Calculated properties

reaction of adsorbed Hf(NH₃)Br₂ to give adsorbed Hf(HBr)(NH₂)Br on a slab of HfN(100) terminated by Hf/N by RPBE//rev-vdW-DF2 (remark: only an estimate, as no saddle converged) => E_a from the adsorbed reactant 1.61 eV
surface dissociation step SiCl₂F₂* + * → SiClF₂* + Cl* on Si/Ti-terminated Ti₅Si₃(0001) by rev-vdW-DF2 (remark: this method missed its lab check; the program warned about an electronic state; the barrier may be too low, as DFT didn't follow the whole path; it probably has a faster way to split) => E_a from the adsorbed reactant 0.29 eV, transition-state level on the energy profile, with the gas-phase reactant as zero -1.88 eV
reaction Rh(acac)3* → Rh(acac)2* + acac* on Rh(211) precovered with 0.6 CH₃ per nm², 1.78 nm² cell, acac: acetylacetonate by optB88-vdW//rev-vdW-DF2 (remark: the same calculation in rev-vdW-DF2 missed its lab check on clean surfaces' barriers; DFT didn't follow the whole path) => E_a from the adsorbed reactant 0.93 eV
elementary step Ir(CH₂CHCH₂)(CO)₃* → Ir(CO)₃* + CH₂CHCH₂* on Ir(111) at an O precoverage of 7.4 nm⁻², 1.61 nm² surface supercell by RPBE//rev-vdW-DF2 (remark: a ligand is bound by another atom than usual; an adsorbed state may be short-lived; the barrier may be far too high, as the path may not begin at the reactant's lowest pose; a lower path, on which other bonds change too, may exist) => E_a from the adsorbed reactant 2.10 eV